Task: estimate the PBEsol result for monoclinic SnGe<sub>3</sub>O<sub>8</sub> (C2, #5) (on the lattice of SnSi3O8).
Answer: mean nearest-neighbour distance 1.771 angstrom and average Ge-site bond length (4 nearest neighbors) 1.756 angstrom

Task: estimate the PBEsol result for tetragonal Mo<sub>2</sub>Co<sub>2</sub>Ni (I4/mmm, #139) (+2.25% biaxial strain in the (110) plane, other dimensions held).
Answer: mean nearest-neighbour distance 2.524 angstrom, shortest Mo nearest-neighbour distance 2.612 angstrom and longest Mo–X distance (X = first-shell neighbor) 2.641 angstrom

Task: estimate the PBE result for CoZrP2 (P4/nmm) (+3% uniaxial strain along [001], other dimensions held).
Answer: mean nearest-neighbour distance 2.456 angstrom, shortest P nearest-neighbour distance 2.252 angstrom and longest P–X distance (X = first-shell neighbor) 2.783 angstrom

Q: What does PBEsol give for tetragonal CoRuAl<sub>2</sub> (P4/mmm, #123) (+3% uniaxial strain along [001], other dimensions held)?
A: The mean nearest-neighbour distance is 2.529 angstrom, the shortest Ru nearest-neighbour distance is 2.573 angstrom and the longest Ru–X distance (X = first-shell neighbor) is 2.573 angstrom.

Q: What does PBE give for rhombohedral Al<sub>2</sub>PAs (R3m, #160) (+1.5% biaxial strain in the (0001) plane, other dimensions held)?
A: The mean nearest-neighbour distance is 2.430 angstrom, the shortest As nearest-neighbour distance is 2.479 angstrom and the longest As–X distance (X = first-shell neighbor) is 2.491 angstrom.

Q: What does PBE give for orthorhombic Mn<sub>3</sub>B (Cmcm, #63) (on the lattice of Re3B)?
A: The mean nearest-neighbour distance is 2.187 angstrom and the average Mn-site bond length (2 nearest neighbors) is 2.194 angstrom.

Q: What does PBEsol give for monoclinic CsRb<sub>3</sub>Se<sub>6</sub> (Cm, #8) (-4.5% biaxial strain in the (001) plane, other dimensions held)?
A: The mean nearest-neighbour distance is 2.780 angstrom, the shortest Rb nearest-neighbour distance is 3.279 angstrom and the longest Rb–X distance (X = first-shell neighbor) is 3.861 angstrom.

Task: estimate the PBE result for monoclinic CaHfRu<sub>4</sub>Ge<sub>4</sub> (C2/m, #12) (+1.2% shear strain between [001] and [010]).
Answer: mean nearest-neighbour distance 2.550 angstrom, shortest Hf nearest-neighbour distance 3.151 angstrom and longest Hf–X distance (X = first-shell neighbor) 3.591 angstrom

Q: What does PBEsol give for orthorhombic MgZn<sub>2</sub>S<sub>2</sub>Se (Imm2, #44) (on the lattice of CdZn2S2Se)?
A: The mean nearest-neighbour distance is 2.396 angstrom and the average Mg-site bond length (4 nearest neighbors) is 2.511 angstrom.

Task: estimate the PBEsol result for tetragonal BaSrHfTiO<sub>6</sub> (P4<sub>2</sub>/mmc, #131) (on the lattice of BaSrHfZrO6).
Answer: mean nearest-neighbour distance 2.216 angstrom and average Ti-site bond length (6 nearest neighbors) 2.035 angstrom

Q: What does PBE+D3(BJ) give for trigonal Sn<sub>4</sub>S<sub>3</sub>Se<sub>5</sub> (P3m1, #156) (on the lattice of Mo4S3Se5)?
A: The mean nearest-neighbour distance is 2.673 angstrom and the average Sn-site bond length (6 nearest neighbors) is 2.745 angstrom.

Q: What does PBE give for rhombohedral CaNi<sub>4</sub>O<sub>8</sub> (R-3m, #166) (-3.6% biaxial strain in the (0001) plane, other dimensions held)?
A: The mean nearest-neighbour distance is 1.919 angstrom, the shortest Ni nearest-neighbour distance is 1.877 angstrom and the longest Ni–X distance (X = first-shell neighbor) is 1.943 angstrom.

Q: What does LDA give for a sheet of NiSnO2Cl2 (+1.5% uniaxial strain along a shortest lattice vector, other dimensions held)?
A: The mean nearest-neighbour distance is 2.153 angstrom, the vertical distance between the top and bottom atoms is 5.107 angstrom, the shortest O nearest-neighbour distance is 2.010 angstrom and the longest O–X distance (X = first-shell neighbor) is 2.214 angstrom.

Q: What does PBEsol give for monoclinic PtPdGeSi (Pm, #6) (-3% uniaxial strain along [100], other dimensions held)?
A: The mean nearest-neighbour distance is 2.436 angstrom, the shortest Si nearest-neighbour distance is 2.390 angstrom and the longest Si–X distance (X = first-shell neighbor) is 2.837 angstrom.

Task: estimate the PBE result for tetragonal TbAs (I4/mmm, #139) (on the lattice of TbP).
Answer: mean nearest-neighbour distance 2.845 angstrom and average As-site bond length (6 nearest neighbors) 2.848 angstrom

Task: estimate the rev-vdW-DF2 result for a two-dimensional crystal of GeSb<sub>2</sub>S<sub>4</sub> (on the lattice of GeSb2Se4).
Answer: mean nearest-neighbour distance 2.689 angstrom, vertical distance between the top and bottom atoms 9.651 angstrom and mean distance between the S site and its first-shell neighbors 2.757 angstrom

Task: estimate the PBE result for orthorhombic Al<sub>3</sub>P<sub>2</sub>As (Pmm2, #25) (+1.2% shear strain between [001] and [100]).
Answer: mean nearest-neighbour distance 2.398 angstrom, shortest P nearest-neighbour distance 2.380 angstrom and longest P–X distance (X = first-shell neighbor) 2.406 angstrom

Q: What does PBEsol give for a two-dimensional crystal of BiSbTe<sub>3</sub> (-0.5% biaxial strain in its plane)?
A: The mean nearest-neighbour distance is 3.009 angstrom, the vertical distance between the top and bottom atoms is 7.478 angstrom, the shortest Bi nearest-neighbour distance is 3.052 angstrom and the longest Bi–X distance (X = first-shell neighbor) is 3.197 angstrom.

Task: estimate the PBEsol result for orthorhombic Al<sub>4</sub>PAs<sub>3</sub> (Amm2, #38) (+3.6% shear strain between [001] and [010]).
Answer: mean nearest-neighbour distance 2.412 angstrom, shortest Al nearest-neighbour distance 2.375 angstrom and longest Al–X distance (X = first-shell neighbor) 2.482 angstrom

Q: What does PBEsol give for tetragonal LaB<sub>2</sub>C<sub>2</sub> (P4/mbm, #127) (+1.5% uniaxial strain along [110], other dimensions held)?
A: The mean nearest-neighbour distance is 1.797 angstrom, the shortest La nearest-neighbour distance is 2.813 angstrom and the longest La–X distance (X = first-shell neighbor) is 2.880 angstrom.

Task: estimate the PBE+D3(BJ) result for ReTi3S8 (Pmm2) (in the unit cell of Mo3ReS8).
Answer: mean nearest-neighbour distance 2.378 angstrom and average Ti-site bond length (6 nearest neighbors) 2.389 angstrom

Task: estimate the PBEsol result for a two-dimensional crystal of SnO (+1% biaxial strain in its plane).
Answer: mean nearest-neighbour distance 2.237 angstrom, vertical distance between the top and bottom atoms 2.330 angstrom, shortest O nearest-neighbour distance 2.237 angstrom and longest O–X distance (X = first-shell neighbor) 2.237 angstrom

Task: estimate the PBE result for Mg3CdZn4O8 (Pm) (+3% biaxial strain in the (001) plane, other dimensions held).
Answer: mean nearest-neighbour distance 2.039 angstrom, shortest Mg nearest-neighbour distance 1.973 angstrom and longest Mg–X distance (X = first-shell neighbor) 2.073 angstrom

Task: estimate the PBEsol result for a two-dimensional crystal of Pd<sub>5</sub>AlI<sub>2</sub> (+1.5% uniaxial strain in its plane, at right angles to a shortest lattice vector, other dimensions held).
Answer: mean nearest-neighbour distance 2.666 angstrom, vertical distance between the top and bottom atoms 7.089 angstrom, shortest Pd nearest-neighbour distance 2.651 angstrom and longest Pd–X distance (X = first-shell neighbor) 2.864 angstrom